{"compound": "beta-Si3N4 (0001) (clean surface)", "system": "surface Si atom (bonded to 3 N, and to C of the adsorbate; 0.3 Å below the adsorbate-free surface's top heavy atom; one of 2 alike) beside intact adsorbed pyridine, at a coverage of 0.67/nm²", "method": "r2SCAN+rVV10", "remark": "the surface is metastable, as it has a lower form", "shortest bond length Si-N [Å]": 1.71, "longest bond length Si-N [Å]": 1.78, "bond length Si-C (to the adsorbate) [Å]": 1.86}